Simulation summary

DFT-HSE06 gives Sc2S2Se [Immm, No. 71] a theoretical band gap of 2.2 eV.